{"compound": "orthorhombic SrCuO2", "system": "Cu-site Pd (PdCu), sublattice concentration 1/8", "method": "HSE06", "substitution energy E_sub [eV]": 0.00}
{"compound": "SrMg6In6", "space_group": "C2/m, no. 12", "system": "neutral In self-interstitial (In_i), 26-site supercell", "method": "MS-PBEl", "near-Fermi-level density of states (DOS, window half-width ≈ 0.4 eV) [states/eV per atom]": 0.354}
{"compound": "SnGe6Si", "space_group": "I-4, no. 82", "system": "Ge-site Pb (PbGe) (site 2 of 3), sublattice concentration 1/24", "method": "LDA", "remark": "doubtful: it includes the strain energy of another functional's geometry", "substitution energy E_sub [eV]": 0.73}
{"compound": "Na2ZrGe2O7", "space_group": "P-1, no. 2", "system": "O-site F (FO) (site 4 of 7), sublattice concentration 1/14", "method": "HSE06", "substitution energy E_sub [eV]": 0.75}
{"compound": "Au3Cu2In(010) surface", "space_group": "Cmmm, no. 65", "system": "6.5 Å thick layer", "method": "HSE06", "remark": "doubtful", "E_vac − EF [eV]": 4.40}
{"compound": "BaCuGa3", "space_group": "I4mm", "method": "HSE06", "near-Fermi-level density of states (DOS, window half-width ≈ 0.2 eV) [states/eV per atom]": 0.347}
{"compound": "CoNi(11-20) surface", "space_group": "P-6m2, no. 187", "system": "3.7 Å thick layer", "method": "BEEF-vdW", "calculated E_gap [eV]": 0.00}
{"compound": "La3BiO", "space_group": "R-3m, no. 166", "method": "HSE06", "near-Fermi-level density of states (DOS, window half-width ≈ 0.4 eV) [states/eV per atom]": 0.870}
{"compound": "Hg2Zn3S2Te3", "space_group": "Imm2, no. 44", "method": "Stillinger-Weber (force field)", "B0 [GPa]": 67}
{"compound": "Dy2AuAl6Si4", "space_group": "R-3m, no. 166", "method": "v2-sregTM", "remark": "not the ground state", "near-Fermi-level density of states (DOS, window half-width ≈ 0.4 eV) [states/eV per atom]": 0.750, "spin polarisation in the vicinity of the Fermi level [%]": -72.16, "largest on-site spin moment [μB]": 4.451}
{"compound": "SrPtNiGa2", "space_group": "P4/nmm, no. 129", "system": "neutral Ni vacancy defect (VNi), 30-site supercell", "method": "r2SCAN", "near-Fermi-level density of states (DOS, window half-width ≈ 0.4 eV) [states/eV per atom]": 0.479}
{"compound": "Ti3GaC(110) surface", "space_group": "C2/m, no. 12", "system": "11.8 Å thick layer", "method": "HSE06", "near-Fermi-level density of states (DOS, window half-width ≈ 0.2 eV) [states/eV per atom]": 0.446}
{"compound": "NaBiHf2O6", "space_group": "C2/m, no. 12", "method": "DD-r2SCANH", "calculated widest band gap in the vicinity of the Fermi level [eV]": 5.367, "calculated gap between the highest occupied and lowest unoccupied levels [eV]": 5.367}
{"compound": "NiCuAl2(11-20) surface", "space_group": "R3m, no. 160", "system": "4.1 Å thick layer", "method": "MACE-MPA-0 (machine-learned potential)", "surface energy σ [J/m2]": 1.29}
{"compound": "K4H3F", "space_group": "I4/mmm", "system": "neutral H vacancy (site 2 of 2), 32-atom cell, from the pure elements", "method": "HSE06", "remark": "doubtful: it includes the strain energy of another functional's geometry", "defect formation enthalpy ΔHf [eV]": 1.16}
{"compound": "CrI3", "system": "Cr-site Ti (TiCr) in a sheet, sublattice concentration 1/8", "method": "HISS", "remark": "doubtful", "calculated widest band gap in the vicinity of the Fermi level [eV]": 2.304}